Calculated properties

adsorbed Al(CH3)2Cl on NiAl(110) (mixed Al/Ni termination, CH2CHCH2 precoverage 3.2 nm⁻²), 0.94 nm² of surface per periodic cell | rev-vdW-DF2 | shortest bond from adsorbate Al to surface Ni 2.49 Å | shortest bond from adsorbate Cl to surface Ni 2.46 Å | Al-C bond length within the adsorbate 2.00 Å | Al-Cl bond length within the adsorbate 2.34 Å